r²SCAN predicts that Cd6MgS3Se4 (space group R3m, rhombohedral) has a heat of formation of -0.79 eV per atom.